Calculated properties

La2LuScO6 in P3m1, (11-20) surface, 3.7 Å film | r2SCAN | surface energy 0.74 J/m2
CoNi2Se4 in C2/m, (010) surface, 5.4 Å film | HSE06 (remark: doubtful: it includes the strain energy of another functional's geometry) | surface energy 0.40 J/m2
La2Pd2In in P4/mbm, no. 127, (100)-oriented surface, 3.9 Å slab | HSE06 (remark: doubtful: it includes the strain energy of another functional's geometry) | surface energy 1.10 J/m2
ZrIrCuAl in F-43m, (110) surface, 8.9 Å film | r2SCAN | surface energy 1.68 J/m2
MgBeSe2 in Cm, no. 8, (010)-oriented surface, 3.8 Å slab | HISS (remark: doubtful: it includes the strain energy of another functional's geometry) | surface energy 0.35 J/m2
Ti2V3C4 in C2/m, no. 12, (001)-oriented surface, 19.0 Å slab | HISS (remark: doubtful: it includes the strain energy of another functional's geometry) | surface energy 2.46 J/m2
VCu2 in P6/mmm, (10-10) surface, 17.9 Å film | PBEsol | surface energy 2.67 J/m2
Zr3CoBi in P21/m, no. 11, (100)-oriented surface, 13.5 Å slab | HSEsol (remark: doubtful: it includes the strain energy of another functional's geometry) | surface energy 1.19 J/m2
AgSb3 in R-3m, no. 166, (10-10)-oriented surface, 12.1 Å slab | r2SCAN+D3(BJ) (remark: doubtful: it includes the strain energy of another functional's geometry) | surface energy 0.59 J/m2
RbK2H2F in I4/mmm, no. 139, (110)-oriented surface, 11.2 Å slab | SevenNet-0 (machine-learned potential) | surface energy 0.13 J/m2
MgLu2TiO6 in P21/c, no. 14, (010)-oriented surface, 5.5 Å slab | r2SCAN+rVV10 | surface energy 1.72 J/m2
Li2O in P42/mnm, (110) surface, 9.1 Å film | PBEsol | surface energy 0.73 J/m2
CoPtNi2 in I4/mmm, no. 139, (100)-oriented surface, 5.4 Å slab | HSE06 (remark: doubtful: it includes the strain energy of another functional's geometry) | surface energy 1.65 J/m2
Y4AuCu2Zn in R-3m, no. 166, (10-10)-oriented surface, 7.1 Å slab | r2SCAN | surface energy 1.26 J/m2
Ru2CoAl3 in P4/mmm, no. 123, (101)-oriented surface, 8.4 Å slab | PBEsol | surface energy 2.83 J/m2
Y4N3 in R-3m, (11-20) surface, 3.5 Å film | r2SCAN | surface energy 1.18 J/m2
AuAsTe in Cm, no. 8, (010)-oriented surface, 10.0 Å slab | HSE03+SOC (remark: doubtful: it includes the strain energy of another functional's geometry) | surface energy 0.70 J/m2
V4Pd in Fmmm, no. 69, (010)-oriented surface, 8.5 Å slab | PET-OMat-S (machine-learned potential) | surface energy 2.25 J/m2
Ta3Al2 in P4/mbm, no. 127, (100)-oriented surface, 10.4 Å slab | r2SCAN+SOC (remark: doubtful: it includes the strain energy of another functional's geometry) | surface energy 2.90 J/m2
Ni6SiS2 in I4mm, no. 107, (100)-oriented surface, 3.5 Å slab | SG4 (remark: doubtful: it includes the strain energy of another functional's geometry) | surface energy 1.54 J/m2
HfTaGe in I4/mmm, no. 139, (100)-oriented surface, 7.7 Å slab | MACE-MPA-0 (machine-learned potential) | surface energy 2.04 J/m2
AlB3P2As2 in P3m1, no. 156, (11-20)-oriented surface, 8.4 Å slab | vdW-DF (remark: doubtful: it includes the strain energy of another functional's geometry) | surface energy 0.44 J/m2
KGdTe4 in P4/nbm, no. 125, (100)-oriented surface, 13.5 Å slab | r2SCAN | surface energy 0.40 J/m2
PdAuSnSb in P3m1, no. 156, (11-20)-oriented surface, 4.2 Å slab | HSE06 (remark: doubtful: it includes the strain energy of another functional's geometry) | surface energy 0.66 J/m2